Computed values

formula & symmetry & functional & result \\
\hline
In$_3$GaSe$_2$S$_2$ & #156 & r²SCAN+rVV10 & harmonic mean of the directional hole effective masses 0.266 m₀ \\
MgZn2S3 & P3m1 & HSE06@PBE & calculated minimum direct band gap 3.543 eV \\